KSn3As3 in Pnma by r2SCAN+rVV10 -> electron effective mass along the b axis 0.16 m_0, electron effective mass me* along the a direction 0.47 m_0, electron effective mass along c 0.73 m_0
Pd4Sn4Y3 in Immm by r2SCAN -> interband ε2 at 0.5 eV 46, interband ε2 at 0.75 eV 25, interband ε2 at 1 eV 20, interband ε2 at 1.25 eV 20, interband ε2 at 1.5 eV 15, interband ε2 at 2 eV 17